Computed values

1. MgLu2TiO6(11-20) slab (No. 148), 5.4 Å film: HISS calculated bandgap energy 5.8 eV
2. RbLiCl2(1 0 0) slab (No. 129), 9.4 Å film: PBEsol E_surf 0.2 J/m^2